At the r2SCAN+rVV10 level, BiLaNa<sub>2</sub>S<sub>4</sub> (I-4m2) shows a formation energy of -1.5 eV per atom. At the r2SCAN+rVV10 level, CuNb<sub>2</sub>Se<sub>6</sub>Zr (P6<sub>3</sub>/mcm) shows a formation energy of -1.0 eV per atom. At the r2SCANh level, BC<sub>4</sub>N (P3m1) shows a formation energy of -0.3 eV per atom. According to r2SCAN+U, GeLa<sub>2</sub>MnO<sub>6</sub> (R-3) has a formation energy of -3.0 eV per atom. At the r2SCAN+rVV10 level, Bi<sub>2</sub>Na<sub>5</sub>Rb (P3m1) shows a formation energy of -0.5 eV per atom. At the r2SCAN level, PbReO3 (Pm-3m) shows a formation energy of -1.4 eV per atom. At the r2SCAN level, KCuHfTe3 (P21/m) shows a formation energy of -0.9 eV per atom. At the r2SCAN+rVV10 level, ilmenite magnesium metastannate shows a formation energy of -2.4 eV per atom. According to r2SCAN+rVV10, KLuAgTe4 (P4/nmm) has a formation energy of -0.9 eV per atom. At the r2SCAN+rVV10 level, B<sub>3</sub>LiNaO (I4/mmm) shows a formation energy of -1.0 eV per atom. According to r2SCAN, AgFeO3 (Pm-3m) has a formation energy of -0.7 eV per atom. According to r2SCAN+U, Co<sub>2</sub>Cu<sub>3</sub>O<sub>11</sub>W<sub>2</sub> (P-1) has a formation energy of -1.4 eV per atom. At the r2SCAN level, O<sub>5</sub>PV<sub>2</sub> (I4<sub>1</sub>/amd) shows a formation energy of -2.5 eV per atom. At the r2SCAN level, BiSn<sub>3</sub>Sr<sub>3</sub>Tl (Pm) shows a formation energy of -0.6 eV per atom. According to r2SCAN, BiCsPt<sub>3</sub> (Cmcm) has a formation energy of -0.2 eV per atom. According to r2SCAN+rVV10, K<sub>2</sub>O<sub>8</sub>Os<sub>3</sub> (C2/m) has a formation energy of -1.3 eV per atom.